DFT results

r²SCAN+rVV10 with HSE06 band edges run on rhombohedral NaScO₂(101̄4) on cubic Cs₂PbCl₆(100) finished: valence offset (film less substrate) = 0.854 eV, conduction offset (film less substrate) = 4.22 eV
r²SCAN+rVV10 with HSE06 band edges run on cubic CdSe(111)A on rhombohedral Cs₂O(0001) finished: valence offset (film less substrate) = -1.49 eV, conduction offset (film less substrate) = -2.36 eV
HSE06 + spin-orbit coupling run on Al₀.₆₈₇₅Ga₀.₃₁₂₅Sb/Al₀.₂₅Ga₀.₇₅Sb, (001) orientation, at the in-plane lattice constant of Al₀.₅₆₂₅Ga₀.₄₃₇₅Sb finished: electron barrier from the first layer into the second = -0.318 eV, hole barrier from the first layer into the second = -0.210 eV, calculated first layer's gap = 1.37 eV, calculated second layer's gap = 0.838 eV
r²SCAN+rVV10 run on cubic ScNiBi(110) with an antifluorite K₂S(110) overlayer finished: work of separation = 0.884 J/m², shortest distance across = 2.33 Å, interface dipole = -2.59 eV
r²SCAN+rVV10 with HSE06 band edges run on hexagonal NbSi₂(101̄0) on perovskite LaLuO₃(100) (remark: this method failed a lab check: a barrier's change between two metals on one substrate) finished: electron barrier = 2.53 eV, hole barrier = 4.03 eV
r²SCAN+rVV10 with HSE06 band edges run on tetragonal CuAlS₂(110) on rhombohedral GeTe(112̄0) finished: valence offset (film less substrate) = -0.781 eV, conduction offset (film less substrate) = 1.65 eV
an optimally tuned hybrid with spin-orbit coupling run on aluminum tantalum oxide AlTaO₄ (Pbcn) finished: calculated band gap = 5.71 eV
HSE06 run on LiSiSe₂ (P1̄) finished: calculated band gap = 2.57 eV
r²SCAN+rVV10 run on ML SnS₂ supported on Zn(0001) finished: unrelaxed work of separation = 0.481 J/m², spacing = 2.91 Å, work function of the contact = 4.45 eV, change of vacuum level on adding the sheet = 0.631 eV
r²SCAN+rVV10 with HSE06 band edges run on orthorhombic Ba₂ZnBi₂(010) on cubic Cs₂TeCl₆(100) finished: valence offset (film less substrate) = 3.27 eV, conduction offset (film less substrate) = 0.115 eV
r2SCAN run on aluminate sodalite Al₆Cd₄O₁₂Te finished: strain at the best simple match to Si(111) = 14.2 %
r²SCAN+rVV10 run on Pm-3m PrMg(100) on Fm-3m Cu(100), fit 2 finished: work of separation = 2.43 J/m², shortest distance across = 2.70 Å, contact potential = -1.89 eV
r²SCAN+rVV10 run on orthorhombic PbBi₂S₄(001) with a fcc Al(110) overlayer, lattice match 3 finished: shortest distance across = 2.27 Å, interface dipole = -0.600 eV
r²SCAN+rVV10 run on R-3m RbLuSe2(0001) on F-43m GaAs(111)B finished: work of separation = 0.600 J/m², shortest distance across = 3.43 Å, interface dipole = -3.46 eV
r²SCAN+rVV10 run on tetragonal SnO₂(110) with a cubic SnTe(110) overlayer, lattice match 2 finished: work of separation = 0.814 J/m², shortest distance across = 2.12 Å, interface dipole = -1.27 eV
r²SCAN+rVV10 run on CdSeO₃(H₂O) homobilayer (remark: this method failed a lab check: normal stiffness) finished: normal stiffness = 46.8 GPa/nm
r²SCAN+rVV10 with HSE06 band edges run on orthorhombic ZrGe₂(010) on chalcopyrite CaGeN₂(001) (remark: this method failed a lab check: a barrier's change between two metals on one substrate) finished: electron barrier = 1.78 eV, hole barrier = 2.23 eV
r²SCAN+rVV10 with HSE06 band edges run on cubic GaAs(111)B on rhombohedral RbErS₂(0001) (remark: 4f levels left out) finished: valence offset (film less substrate) = 2.04 eV, conduction offset (film less substrate) = 0.187 eV
r²SCAN+rVV10 with HSE06 band edges run on cubic ErAuSn(110) on half-Heusler YNiSb(110) (remark: 4f levels left out) finished: valence offset (film less substrate) = 0.537 eV, conduction offset (film less substrate) = 0.163 eV
r²SCAN+rVV10 run on P63/mmc Re(0001) on Pbam Ca2SnO4(010) finished: shortest distance across = 1.79 Å, interface dipole = 0.378 eV
r²SCAN+rVV10 with HSE06 band edges run on P21/c Pt5Se4(001) on P-4m2 CdZnTe2(100) [zincblende (110)] (remark: this method failed a lab check: a barrier's change between two metals on one substrate) finished: electron barrier = 1.03 eV, hole barrier = 0.497 eV
r2SCAN run on a-BScO₃/4H-SiC insulator-semiconductor interface (remark: a learned potential made the glass) finished: insulator density = 2.60 g/cm³, insulator's optical permittivity = 2.93
r²SCAN+rVV10 run on β-FeSi₂(201) with a fcc Ag(111) overlayer finished: shortest distance across = 2.41 Å, interface dipole = -0.0597 eV
HSE06 + spin-orbit coupling run on AlAs/Si₀.₀₃₁₂₅Ge₀.₈₇₅Sn₀.₀₉₃₇₅, (110) orientation, at the in-plane lattice constant of Ge (remark: a layer has next to no gap) finished: calculated first layer's gap = 1.97 eV